| Formula | Symmetry | Functional | Remark | net magnetic moment μ [μB per atom] |
|---|---|---|---|---|
| CaGePN3 | Pna21, #33 | DFT-r2SCAN | - | 0.00 |
| LiMnOs3 | P-3m1, #164 | DFT-r2SCAN | - | 0.00 |
| BaPd5Bi3 | Cmcm, #63 | DFT-r2SCAN | - | 0.00 |
| Ca3LaNi2Co2N4 | Cmm2, #35 | DFT-r2SCAN | - | 0.09 |
| KNbSe2 | R3m, #160 | r²SCAN+rVV10 | - | 0.00 |
| Sc2HfSi | C2/m, #12 | DFT-r2SCAN | the magnetic order is undecided | 0.00 |
| Co6GeSi | P4/mmm, #123 | DFT-r2SCAN | - | 1.11 |
| Li3B4O6N | R3, #146 | DFT-r2SCAN | - | 0.00 |
| YNiSn3 | Pbcm, #57 | DFT-r2SCAN | - | 0.00 |
| SrCrTiO6 | I4/mmm | DFT-r2SCAN | the magnetic order is undecided | 0.00 |
| CuTiS2 | P2/m, #10 | r²SCAN+rVV10 | the magnetic order is undecided | 0.03 |
| CuMgFeO3 | P21/c, #14 | r²SCAN+U | - | 0.00 |
| IrMo3Te5 | P-1, #2 | r²SCAN+rVV10 | - | 0.00 |
| Ta4Pt5Ge5 | Cc, #9 | DFT-r2SCAN | - | 0.00 |
| zirconium titanate | P2/c, #13 | r²SCAN+U | - | 0.00 |
| BiMoO4 | C2/c | DFT-r2SCAN | - | 0.15 |
| TiNb2O4 | P-1, #2 | r²SCAN+U | - | 0.10 |
| RaOs2O6 | P-1, #2 | DFT-r2SCAN | - | 0.00 |
| Mn2Ni3Si3 | P21/m, #11 | DFT-r2SCAN | the magnetic order is undecided | 0.41 |
| Sn2(PO4)Cl | P-1 | r²SCAN+rVV10 | - | 0.00 |
| ScRh3O6 | R3 | DFT-r2SCAN | - | 0.00 |
| BaSrCu2S3 | C2/c, #15 | DFT-r2SCAN | - | 0.00 |
| PdHfF6 | R-3, #148 | DFT-r2SCAN | - | 0.00 |
| AlTiS3 | C2/m | r²SCAN+rVV10 | - | 0.00 |
| Nb2Fe3Sn | P63/mmc | DFT-r2SCAN | - | 0.00 |
| Ra3Fe4O9 | Im-3, #204 | r²SCAN+U | - | 0.16 |
| Gd2MgO4 | P-3m1 | DFT-r2SCAN | - | 0.00 |
| CaAgTe2 | P21/c | DFT-r2SCAN | - | 0.00 |
| ZnRuF7 | P212121, #19 | r²SCAN+rVV10 | - | 0.00 |
| SrHfPtAu2 | C2/c, #15 | DFT-r2SCAN | - | 0.00 |
| BaZn2AsP | P21/c, #14 | DFT-r2SCAN | - | 0.00 |
| KNa2Sb | P-3m1, #164 | HSEsol | - | 0.00 |